Simulation summary

crystal  space group  case  theory  remark  result
gaseous ZrCl4(NMe3)⁺  -  doublet, in loosely held pieces, cation of: tetrachloro(trimethylamine)zirconium  ωB97X-D3(BJ)  -  shortest d(Zr–Cl) 2.289 Å; r(Zr-N) 4.166 Å
gaseous AsH2(SH)⁺  -  doublet, cation of: (sulfanyl)arsine  ωB97X-D3(BJ)  -  Hirshfeld charge on As 0.48 e; Hirshfeld net atomic charge of each hydrogen atom bonded only to the central arsenic atom 0.09 e; Hirshfeld charge q(SH) 0.35 e; spin population (Hirshfeld) of the arsenic atom 0.51; Hirshfeld spin on each terminal H bound directly to the central As 0.04; Hirshfeld spin population on the sulfanyl ligand 0.39
bare Cu(111)  -  C atom (bonded to 3 H and N; one of 2 alike) of intact adsorbed Me2NNH2, coverage 1.14 per nm²  r2SCAN on r2SCAN+rVV10 geometries  the hole is probably overscreened in this small cell  C Bader charge (core-hole state, incl. hole charge) -0.81 e; extra electrons in the adsorbate's Bader volumes with the core hole relative to the ground state (overestimate of charge transfer) 0.44
surface reaction between MoO2Br2* and SiH3* giving MoO2Br* and SiH3Br* on molybdenum (110)  -  -  harmonic transition-state theory on RPBE//rev-vdW-DF2  a much lower path may exist; only an estimate, as no saddle converged; further bonds break past the saddle  log10(kf/s⁻¹) at 200 °C, per site at unit coverages -20.7; log10(kf/s⁻¹) at 300 °C, per site at unit coverages -14.5; log10(kf/s⁻¹) at 400 °C, per site at unit coverages -10.1; log10 of the reverse rate constant in s⁻¹ at 300 °C, per site at unit coverages -9.0
HCOO/Pt(111)  -  1.29 nm² of surface per periodic cell  r2SCAN+rVV10//rev-vdW-DF2  may be too high, as it was run without spin  adlayer energy of formation normalized per adsorbate, 7.8 adsorbates per nm², reference gases H2O, CH4 and H2 1.84 eV; adlayer energy of formation normalized per adsorbate, 8.6 adsorbates per nm², reference gases H2O, CH4 and H2 2.04 eV; adlayer energy of formation normalized per adsorbate, 9.3 adsorbates per nm², reference gases H2O, CH4 and H2 2.28 eV
B2 ScPt  -  at the r2SCAN equilibrium geometry  r²SCAN  the lattice has imaginary phonons at 295 K in one or more functionals  ρ₀ × λ, isotropic constant electron mean free path 7.51 ×10⁻¹⁶ Ω m²
Hf adatom on HfAl(001) (CrB-type, Al/Hf-terminated)  -  unreconstructed surface  GGA-PBEsol  the same calculation in r2SCAN missed its lab check on pure metals' adatoms; its lowest form is Hf on Al's site plus Al adatom; this ideal face wouldn't be stable in equilibrium  barrier height for migration along the [100] direction 1.54 eV; transition-state energy relative to the unreconstructed defect for migration along [100] 0.33 eV
monoclinic HfO2  P21/c  As on O's site, charge +2, spin 1/2, on the O site with 3 Hf at a mean 2.08 Å, about C1 symmetry, nucleus: O with 3 Hf at 2.03 to 2.14 Å, 2.67 Å from the atom with the most spin  PBEsol on HSE06 geometries  this charge is never the stable one  isotropic part of the ¹⁷O hyperfine tensor -11.4 MHz; anisotropic ¹⁷O hyperfine coupling constant b (A∥ = a + 2b) -6.25 MHz; oxygen-17 quadrupole coupling constant (QCC) -0.69 MHz; Voronoi atomic spin population ρ 0.043 electrons
gaseous CF3NO⁺  -  doublet, cation of: trifluoronitrosomethane  ωB97X-D3(BJ)  -  q_Hirshfeld per F atom 0.06 e; Hirshfeld charge on C 0.39 e; Hirshfeld charge on N 0.23 e; Hirshfeld charge on O 0.20 e; Hirshfeld spin population on each F atom 0.05; spin population (Hirshfeld) of the carbon atom 0.16
surface dissociation step SiH2Cl* + * → SiH2* + Cl* on Co/Si-terminated CoSi(100)  -  -  harmonic transition-state theory on rev-vdW-DF2  this method missed its lab check on barriers  log10(k1/s⁻¹), forward step, T = 200 °C 11.6; log10(k1/s⁻¹), forward step, T = 300 °C 11.8; log10(k1/s⁻¹), forward step, T = 400 °C 12.0; log10 of the reverse rate constant in s⁻¹ at 300 °C, per site at unit coverages 12.9
two-atom system of uncharged Li and V in free space  -  head-on impact, CM-frame energies, lowest electronic state obtained  scalar-relativistic MP2  not checked against measurements  distance of closest approach r0 at E = 3 eV 1.483 Å; distance of closest approach r0 at E = 10 eV 1.132 Å; distance of closest approach r0 at E = 30 eV 0.878 Å; distance of closest approach r0 at E = 100 eV 0.621 Å; distance of closest approach r0 at E = 300 eV 0.4172 Å; distance of closest approach r0 at E = 1000 eV 0.2555 Å
cubic Y2O3  Ia-3  interstitial H, charge +1, C1 symmetry  HSE06 at r2SCAN's lattice  -  H–O bond length at the defect 0.985 Å; H···O distance from the defect H atom to the nearest acceptor it points toward 1.891 Å
gas-phase dissociative ionization e⁻ + Rh(hfac)(C2H4)2 → Rh(hfac)(C2H4)⁺ + C2H4 + 2 e⁻  -  hfac: hexafluoroacetylacetonato  PBE0-D3(BJ)//ωB97X-D3(BJ)  not checked against measurements  thermochemical threshold Eth(0 K) 9.65 eV
water attack that cleaves the Sn–N bond of the oxidized tin nitride surface model Sn(OH)3-NHSn(OH)3 in an aqueous medium  -  hydrolysis in pure water, 3 additional explicit water molecules  PBE0-D3(BJ)/SMD//B3LYP-D4  this method missed its lab check; includes the metal's uptake of water; the metal may hold too few waters; forms with a further bridge, which can be much lower, were left out  Gibbs energy change ΔG for forming the prereaction complex from the separated reactants at 25 °C -80.2 kJ/mol; Gibbs energy of the activated complex for tin–nitrogen bond rupture minus that of the isolated reactants at 25 °C -28.7 kJ/mol; ΔG(separated reactants → product complex) at 25 °C -82.9 kJ/mol
OH-terminated amorphous Al2O3 (7.2 OH nm⁻²)  -  reaction O-H* + Mo(PhEt)2 → O-Mo(PhEt)(PhEt·H)* (Mo(PhEt)2 = bis(ethylbenzene)molybdenum) at a full inhibitor layer of acetic acid (bound by AcOH + OH* → C2H3O2* + H2O; 5.4 per nm²), supercell area 1.11 nm², p_gas = 10 Pa  transition-state theory on optB88-vdW//r2SCAN+rVV10  not checked against measurements; a spectator ligand has slipped on or left its metal; an unconfirmed saddle; one patch of a glass that a learned potential made; the product can fall back, so it assumes a further step that takes 1 s; the reference layer relaxed to a lower form; the slab has a lower form; with estimated vibrations  log10 of the site-normalized net reaction rate in s⁻¹ at 150 °C, with competing channels neglected -45.1; log10 of the site-normalized net reaction rate in s⁻¹ at 250 °C, with competing channels neglected -37.3; log10 of the site-normalized net reaction rate in s⁻¹ at 350 °C, with competing channels neglected -33.6
a-InGaZnO4 (low density, 5.53 g/cc)  -  O atom (of a hydroxyl; neighbours Ga at 1.89 Å (which has 4 O), In at 2.16 Å (6 O); H at 1.010 Å; 1.01 Å from the defect) at interstitial H (charge -1; as a hydroxyl; nearest metals Ga at 2.3 Å, Zn at 2.6 Å, In at 2.8 Å, In at 2.8 Å and Zn at 2.9 Å)  HSE06 on r2SCAN geometries  such values missed their lab check; a learned potential made the glass; it may ionize in a larger cell; metals trap two of the electrons, and in HSE06 such forms are almost never as stable as charge +1; includes a lasting rearrangement of the glass  ¹⁷O QCC (C_Q) 6.26 MHz; EFG asymmetry parameter η 0.35
wurtzite AlN  P63mc, hexagonal  O–vacancy defect pair (O_N–V_N), charge +1, spin 1/2, about Cs symmetry, nucleus: N with 4 Al at 1.88 to 1.90 Å, 3.56 Å from the atom with the most spin, mean of 2 alike  HSE  -  principal component of A(¹⁴N) with the smallest absolute value 10.2 MHz; ¹⁴N HFC principal value Aii (second largest in magnitude) 10.2 MHz; ¹⁴N hyperfine A-tensor eigenvalue with the largest absolute value 14.2 MHz; core spin-polarisation contribution to the ¹⁴N Fermi contact term -1.01 MHz
diamond-cubic Ge  Fd-3m  C on Ge's site next to interstitial H, net spin 1 μB at charge 0 and 0 μB at charge -1, in a metastable form at charge -1  DD-r2SCAN  such barriers missed their lab check, and real ones can be far lower  ΔEb for electron capture, q = 0 (classical, from potential energy curves along the configuration coordinate) 0.00 eV; Marcus barrier for conduction-band electron capture by the 0 charge state 0.00 eV; Marcus barrier for valence-band hole capture by the -1 charge state 0.12 eV
gas-phase dissociative attachment (e + (SiF3)2O → SiF3⁻ + SiF3O)  -  parent molecule: hexafluorodisiloxane  PBE0-D3(BJ)//ωB97X-D3(BJ)  not checked against measurements  thermochemical threshold Eth(0 K) 3.88 eV
TS for the homogeneous vapor-phase exchange of ligands that converts ZrF4 and Si2H6 into ZrHF3 and SiH3SiH2F  -  singlet-state reaction  ωB97X-D3(BJ)  -  d(Si–F) of the forming bond 1.82 Å; forming-bond Si-F Mayer BO 0.61
the reaction CHCHCHCHCH* → CHCHCHCHC* + H* on Ru(0001)  -  -  RPBE//rev-vdW-DF2  not checked against measurements  energy of reaction with all species adsorbed separately -0.47 eV
amorphous In-Ga-Zn oxide (In:Ga:Zn = 3:1:2)  -  Ga atom (bonded to 4 O; 3.02 Å from the defect) at an O vacancy (charge 0; the missing O was bonded to 1 In, 1 Ga and 2 Zn; nearest metals In at 1.4 Å, Zn at 1.8 Å, Zn at 2.6 Å, Ga at 3.0 Å and Ga at 3.6 Å)  LAK on r2SCAN geometries  such values missed their lab check; a learned potential made the glass  ⁷¹Ga quadrupole coupling constant (C_Q) -17.8 MHz
cleavage of the Si–O bond in Si(OH)3-OH by aqueous HF2⁻  -  3 added explicit waters, c(etchant) = 1 mol/L, along the associative path  ωB97M-V/C-PCM//B3LYP-D4  this method missed its lab check; the change with temperature is unreliable  log₁₀(k_TST/s⁻¹) per bond (80 °C, [etchant] = 1 M) 3.5
two-atom system of uncharged Ca and Mo in free space  -  head-on impact, CM-frame energies, lowest electronic state obtained  scalar-relativistic LDA  not checked against measurements  distance of closest approach r0 at E = 1 eV 1.832 Å; distance of closest approach r0 at E = 3 eV 1.691 Å; distance of closest approach r0 at E = 10 eV 1.509 Å; distance of closest approach r0 at E = 30 eV 1.298 Å; distance of closest approach r0 at E = 100 eV 1.033 Å; distance of closest approach r0 at E = 300 eV 0.804 Å
adsorbate-free anatase TiO2(101)  -  ordered monolayer of the thiol C11H24S (R-SH → RS* + H*, R = undecyl, H* on a surface anion), coverage 2.58 molecules nm⁻², 1 per surface cell  BEEF-vdW on rev-vdW-DF2 geometries  not checked against measurements; protons moved, so the layer isn't quite the equation's product  ΔE_rxn per molecule (vs uncoated surface + gas, negative if favourable) -1.34 eV
clean W(110)  -  Cl atom (bonded to Mo, and to 3 W of the surface; one of 2 alike) of intact adsorbed MoCl5, adsorbate coverage of 0.88 per nm²  PBEsol ΔSCF on r2SCAN+rVV10 geometries  its lab check passed, but had no case like this; may be in another magnetic state; at best metastable, as a reacted form is lower  Cl 2p3/2 binding energy (referenced to the Fermi level, calibrated to one measured line) 199.61 eV
clean Si(001)-(2×1) surface  -  band of the antisymmetric deformation of SiH3 bonded to Si (2 modes per cell) at the reacting site after the step SiH4(g) → SiH3* + H* (at the two atoms of one dimer (bare Si and bare Si)), cell covering 2.4 square nanometres  GGA-PBEsol  not checked against measurements; the product may have lower forms  surface-normal component of the infrared intensity per cell 3.0 km/mol
a 3-atom Cu cluster on bare bixbyite In2O3(111)  -  lowest form found, unreacted with the surface  r2SCAN+rVV10  this method missed its lab check  Eb/n relative to isolated adatoms (positive = attractive) 0.11 eV; energy per atom above the bulk-metal reference 1.17 eV; cohesive energy per atom of the adsorbed cluster, including its bonding to the surface, vs. free atoms (positive = bound) 2.96 eV
gaseous SiCl3(NCO)  -  name: trichloro(isocyanato)silane  ωB97X-D3(BJ)  -  Si(center)–Cl(ligand) distance 2.021 Å; r(Si-N) 1.686 Å; chlorine–silicon–chlorine angle 109 degrees; minimum bond angle θ(Cl–Si–N) 109 degrees; maximum Cl-Si-N angle 110 degrees
gaseous RuCpCl(CO)2⁻  -  anion of: dicarbonylchloro(cyclopentadienyl)ruthenium  ωB97M-V//ωB97X-D3(BJ)  -  ground-state spin multiplicity (2S + 1) 2
Al(CH3CH(CH2)CH3)2(acac) on Al/Ni-terminated NiAl(110)  -  acac: acetylacetonate  rev-vdW-DF2  this method missed its lab check on binding energies  G_ads (harmonic), 10 Pa, 200 °C 0.47 eV; G_ads (harmonic), 10 Pa, 300 °C 0.82 eV; G_ads (harmonic), 10 Pa, 400 °C 1.17 eV
ring opening of adsorbed cyclo[CCCCHCHCH] to CCHCHCHCC* on Rh(211)  -  -  r2SCAN+rVV10//rev-vdW-DF2  the same calculation in rev-vdW-DF2 missed its lab check; the barrier may be too low, as DFT didn't follow the whole path; the slab's lower magnetic state isn't used  activation barrier relative to the adsorbed reactant 0.48 eV